First-principles data

We ran PBEsol on Ca$_{5}$MgTeS$_{5}$ [#8] and found that its formation energy is -1.94 eV per atom.
We ran PBEsol on the (100) surface of CaBe2N2 [I4/mcm] (11.1 Å film) and found that its electron affinity is 3.12 eV.